{"compound": "CuPt-ordered InGaSb2", "space_group": "R3m", "method": "DFT (PBEsol)", "ρ [g/cm^3]": 5.660, "average nearest-neighbour interatomic distance [angstrom]": 2.691, "a-axis length [angstrom]": 4.459, "unit-cell parameter c [angstrom]": 21.88, "closest interatomic contact involving gallium [angstrom]": 2.646}